Q: What does r²SCAN give for cubic yttrium monoaluminate [Pm-3m] (using the LaAlO3 cell parameters)?
A: The wavenumber of the lowest-lying optical phonon at the Brillouin zone centre (negative if imaginary) is -140.5 cm⁻¹.

Task: estimate the MACE-MPA-0 (machine-learned potential) result for HfTi3Ge2Si6 [P2].
Answer: wavenumber of the lowest-lying optical phonon at the Brillouin zone centre (negative if imaginary) 92.43 cm⁻¹

Q: What does PET-OMat-S (machine-learned potential) give for orthorhombic NbHfSi4 [Amm2]?
A: The wavenumber of the lowest-lying optical phonon at the Brillouin zone centre (negative if imaginary) is 112.2 cm⁻¹.

Q: What does MACE-MPA-0 (machine-learned potential) give for hexagonal WTa2N3 [P-6]?
A: The wavenumber of the lowest-lying optical phonon at the Brillouin zone centre (negative if imaginary) is 34.85 cm⁻¹.

Q: What does PET-OMat-S (machine-learned potential) give for an atomically thin sheet of tungsten disulphide (+1.6% in-plane uniaxial strain perpendicular to the shortest lattice vector)?
A: The wavenumber of the lowest-lying optical phonon at the Brillouin zone centre (negative if imaginary) is 283.4 cm⁻¹.

Q: What does GGA-PBE give for trigonal LiYOSe [P3m1] (using the YLiOTe cell parameters)?
A: The wavenumber of the lowest-lying optical phonon at the Brillouin zone centre (negative if imaginary) is 55.84 cm⁻¹.

Q: What does PET-MAD-S 1.6 (machine-learned potential) give for rhombohedral Au3In4P7 [R3m]?
A: The wavenumber of the lowest-lying optical phonon at the Brillouin zone centre (negative if imaginary) is 19.35 cm⁻¹.

Q: What does SevenNet-0 (machine-learned potential) give for rhombohedral In2Pd [R3m]?
A: The wavenumber of the lowest-lying optical phonon at the Brillouin zone centre (negative if imaginary) is 70.03 cm⁻¹.